First-principles data

Crystal	Symmetry	System	Method	Remark	Result	measured
hexagonal Be3La2As4 (beryllium lanthanum arsenide)	P-6m2, hexagonal	-	GGA-PBE	-	cell volume per atom 24.5 Å³/atom	-
Sm-type Li	-	substitutional Cd (Cd_Li) (site 2 of 2), on 1 of 48 sublattice sites	GGA-PBEsol	-	average DOS within approximately ±0.4 eV of the Fermi level 0.439 states/eV per atom	-
rhombohedral Al4C3	-	(11-20) slab, film thickness 6.7 Å	HSE06	-	E_vac − E_CBM 3.02 eV	-
Al2O3	-	(100) film, about 12 Å thick, with Ga for the outermost Al	GGA-PBE	-	average nearest-neighbour interatomic distance 1.810 angstrom; distance between the outermost atomic planes 9.865 angstrom; nearest-neighbour separation between a substitutional atom and the host film 1.942 angstrom	-
SrCaIr2O6	Amm2	-	GGA-PBEsol	-	magnetic moment 0.03 μB per atom	-
YSiGeTaO8	I-4	-	GGA-PBEsol	doubtful	highest Γ-point phonon frequency of the simulation cell 829.4 cm^-1	-
tetragonal BaMgGe (barium magnesium germanide)	P4/nmm, tetragonal	-	BLYP	-	theoretical band gap Eg 0.00 eV	-
orthorhombic C	Fmmm, orthorhombic	isolated sheet, 4L	rev-vdW-DF2	-	average nearest-neighbour interatomic distance 1.424 angstrom; distance between the outermost atomic planes 10.12 angstrom; average layer spacing d_avg 3.374 angstrom	-
monoclinic Ti3Al2N5 (titanium aluminum nitride)	C2/m, monoclinic	-	LDA	-	theoretical band gap Eg 0.00 eV	-
rock-salt HfN	Fm-3m	(110) surface, 9.5 Å film	GGA-PBE	-	work function Φ 3.39 eV	HfN (Fm-3m): work function = 3.7 eV
rhombohedral AlGa3SbAs3	R3m, rhombohedral	-	GGA-PBEsol	doubtful: the gap is so narrow that the bands may be inverted	me* 0.03 m0	-
L12 Ni3Mn	Pm-3m	(111) surface, 8.1 Å film	revPBE	doubtful: it includes the strain energy of another functional's geometry	surface energy γ 1.86 J m-2	-
monoclinic Ga2AlAs3 (gallium aluminum arsenide)	Pm, monoclinic	-	GGA-PBEsol	-	hole effective mass (harmonic mean over directions) 0.121 m0	-
MoSi2-type Au2Al	-	-	vdW-DF-cx	-	cell volume per atom 16.5 Å³/atom	-
hexagonal ZrN (zirconium nitride)	P63/mmc, hexagonal	(11-20) slab, film thickness 11.1 Å	r²SCAN	-	average DOS within approximately ±0.2 eV of the Fermi level 0.535 states/eV per atom	-
Sn2GeSi5	R3m	neutral Sn vacancy (site 1 of 2), 32-atom cell, from the pure elements	WC	doubtful: it includes the strain energy of another functional's geometry	defect formation enthalpy ΔHf 1.37 eV	-